Computed values

formula & symmetry & system & method & result \\
\hline
monoclinic MnSe$_2$O$_5$ & C2/c & neutral native Se interstitial, 32-atom simulation cell & PBEsol & net μ$_{spin}$ per cell 20 μB; maximum spin magnetic moment on a single atom 4.207 μB \\
Ti2TaSn & P42/mmc & Hf substituting for Ti, 1 in 16 & r2SCAN+rVV10 & D(E) averaged from about 0.4 eV below to about 0.4 eV above E$_F$ 1.302 states/eV per atom \\
tetragonal Ca$_5$Pd$_4$Ag & P4/mmm & (110) face, 9.9 Å thin film & HSE06 & calculated bandgap energy 0.0 eV \\
AgSeO3 & P21/m & sheet, 2 layers & r2SCAN+D3(BJ) & D(E) averaged from about 0.2 eV below to about 0.2 eV above E$_F$ 0.600 states/eV per atom \\
Sc4S5Se & C2/m & (010) surface, 5.5 Å film & HSE06 & ionization energy 5.7 eV \\
orthorhombic Ag$_2$GeSSe$_2$ & Cmc2$_1$ & - & r2SCAN+rVV10 & volume 24 Å³ per atom \\
cubic YRhPdIn & F-43m & (110) face, 9.4 Å thin film & r²SCAN & surface energy σ 1.1 J m-2 \\
AsSeCl & - & neutral vacancy on the As sublattice in a sheet, 36-atom simulation cell & r²SCAN & calculated maximum gap around the Fermi energy 1.911 eV; calculated HOMO-LUMO gap 0.000 eV \\